Crystal & Symmetry & Theory & Mean atomic volume [Å^3/atom] \\
\hline
SrYAgSe3 & Cmcm & LDA & 23.8 \\